| crystal | symmetry | case | expt. | functional | result |
|---|---|---|---|---|---|
| Rb$_{3}$BaSbTe | P$\bar{6}$m2, #187 | - | - | r²SCAN+rVV10 | energy above the convex hull of competing phases 30 meV/atom |
| manganese tin telluride MnSn$_{3}$Te$_{4}$ | Pm$\bar{3}$m, #221 | - | - | r²SCAN+rVV10 | ΔE$_{f}$ -0.3 eV atom⁻¹ |
| α-ZrNCl | - | - | - | r²SCAN+D4 | ΔE$_{f}$ -2.1 eV atom⁻¹ |
| rubidium silver copper telluride RbAg$_{2}$CuTe$_{2}$ | C2/m, #12 | - | - | r²SCAN+rVV10 | V/N 27 Å³ per atom |
| Ca3WO6 | P21/c | - | formation enthalpy -2930.5 kJ/mol (298 K) | r²SCAN | ΔE$_{f}$ -3.1 eV atom⁻¹ |
| HfRh2Be | Fm-3m | - | - | r²SCAN | electrical resistivity at 300 K 14 uOhm cm |
| NbO$_{2}$F | Imma, #74 | - | NbO2F (ReO3 type, Pm-3m): optical gap 3.1 eV (diffuse reflectance) | HSE06 | theoretical direct gap E$_{g}$^dir 2.72 eV |
| avogadrite (KBF$_{4}$) | - | - | - | HSE06 | theoretical direct gap E$_{g}$^dir 10.86 eV |
| RbTaB$_{2}$O$_{6}$ | Ima2, #46 | - | - | r²SCAN | net magnetization 0.0 μ_B/atom |
| LuCdCCl | P$\bar{3}$m1, #164 | gap: own, wavelength: 589, thickness: 500 | - | r²SCAN+rVV10 | theoretical energy of the absorption threshold above the fundamental gap 0.15 eV; theoretical E$_{P}$ at the smallest direct gap 0.23 eV; spread of the absorption onset energy E$_{onset}$ between polarisations 0.23 eV; linear absorption coefficient at a wavelength of 589 nm 4.81 per μm; theoretical maximum solar cell efficiency for a film 500 nm thick 25.1 %; refractive index at 589 nm 3.28 |
| intermetallic Sc$_{5}$Pt$_{2}$ | C2/c, #15 | - | - | GGA-PBE | V/N 22 Å³ per atom |
| LaTaF8 | P-4 | - | - | r²SCAN | energy above the convex hull of competing phases 9 meV/atom |